First-principles data

With LDA, we obtain for Cr2CuAgSbS6 (C2, monoclinic) (remark: doubtful: it includes the strain energy of another functional's geometry) an energy of mixing from Cr2Ag2SbS6 and Cr2Cu2SbS6 in the C2/m structure of 7.260 meV/atom.

With r2SCAN, we obtain for lead substituting for indium (Pb_In) in a sheet of InGaTe2 (on 1 of 9 sublattice sites) (remark: doubtful) an ionization energy of 4.64 eV.

With HSE12s, we obtain for the (010) surface of MgHgZnS3 (Imm2, orthorhombic) (film 8.0 angstroms in thickness) an electron affinity of 3.86 eV.

Calculations on Ti2Fe3Pt4 (C2/m, monoclinic) with MACE-MPA-0 (machine-learned potential) yield a bulk modulus of 190 GPa.

Calculations on neutral zinc on the aluminum site (Zn_Al) in Zn3Al (P4/mmm, tetragonal) (32-atom supercell) with r2SCAN yield a mean outward shift of the defect site's first shell of neighbours of -0.014 Å and a largest shift of a host atom of 0.033 Å.

Calculations on the (10-10) surface of Pt5Ni (P-62m, hexagonal) (film 8.1 angstroms in thickness) with PBEsol yield a mean distance to the nearest neighbour of 2.589 Å, a distance between the film's outermost nuclei of 6.602 Å and a shortest distance between two atoms of 2.565 Å.

With PET-MAD-S 1.6 (machine-learned potential), we obtain for germanium substituting for gallium (Ge_Ga) in Hf2GaC (R3m, rhombohedral) (on 1 of 7 sublattice sites) a substitution energy of -0.28 eV.

Calculations on a (10-11) film of BaGa3 (about 7 Å thick, with Sn for the outermost Ga) with HSE06 yield a work function of 3.59 eV.

With r2SCAN, we obtain for Pd8AuIn2 (C2/m, monoclinic) a density of states within about 0.4 eV of the Fermi level of 0.567 states/eV per atom.

With HSE06, we obtain for neutral hydrogen in an interstitial position (H_i) in Mg15Sc (P-6m2, hexagonal) (48-atom cell, Sc-rich growth conditions) (remark: doubtful: it includes the strain energy of another functional's geometry) a formation energy of -0.24 eV.

With PBEsol+DMFT, we obtain for a sheet of WMoS4 (Cm, monoclinic) (1-layer) a largest lasting moment of a d shell in the paramagnet of 0.000 μB and a largest instantaneous moment of a d shell of 1.720 μB.

Calculations on TiAl3N4 (I4/mmm, tetragonal) with rSCAN yield a density of states within about 0.4 eV of the Fermi level of 0.272 states/eV per atom.

With r2SCAN, we obtain for the (11-20) surface of Mg4Ag3Ge (R-3m, rhombohedral) (film 9.3 angstroms in thickness) a work function of 4.02 eV.

Calculations on the (11-20) surface of Ba2ZnAl (R3m, rhombohedral) (film 8.9 angstroms in thickness) with HSE06 yield a computed band gap of 0.00 eV.

Calculations on Pt3Sn4 (C2/m, monoclinic) with PBEsol yield a density of states within about 0.4 eV of the Fermi level of 0.330 states/eV per atom.

With HSE06+D3(BJ), we obtain for neutral oxygen in an interstitial position (O_i) in Zr3SSe5 (P3m1, trigonal) (36 atoms per supercell, pure elements as reference) (remark: doubtful: it includes the strain energy of another functional's geometry) a formation energy of -1.40 eV.